DFT results

Crystal	Symmetry	Case	Functional	Result
wurtzite AlN	P63mc	Ga on Al's site next to Ti on Al's site, charge 0, spin 1/2, about C1 symmetry, nucleus: Al with 4 N at 1.87 to 1.90 Å, 3.15 Å from the atom with the most spin	HSE06	e²qQ/h of ²⁷Al 1.80 MHz; EFG asymmetry parameter η 0.68; ∫(ρ↑ − ρ↓) dV over the atom's Voronoi cell 0.004 electrons; site-projected net spin of s character (PAW sphere) 0.001 electrons; site-projected net spin of p character (PAW sphere) 0.002 electrons
α-aluminium oxide	-	C_Al-Mg_Al complex, charge +2, spin 1, about C1 symmetry, nucleus: Al with 6 O at 1.79 to 2.01 Å, 3.3 Å from the atom with the most spin	PBEsol on HSE06 geometries	e²qQ/h of ²⁷Al -4.20 MHz; ∫(ρ↑ − ρ↓) dV over the atom's Voronoi cell -0.005 electrons